Calculated properties

compound  system  method  remark  lower bound on the transition state's imaginary frequency [cm-1]
Ge(100)-(2×1):F with one F per dimer atom  etch step (*Ge)2(*GeF)GeF + Br2(g) → (*Ge)2GeBrF + *GeBrF (Br2 breaking the Ge-Ge dimer bond), supercell cross-section 1.28 nm²  r2SCAN+rVV10  a state is metallic, and so sensitive to the k-mesh; its electronic state is in doubt; so low a frequency is only rough  144
α-cristobalite SiO2(101) with 4.9 single silanols per nm²  etch step (*O)2SiCl2 + HCl(g) → (*O)SiCl3 + *OH (HCl breaking the Si-O back bond; once the site has reacted with 1 HCl), 1.63 nm² cell  r2SCAN+rVV10  so low a frequency is only rough  125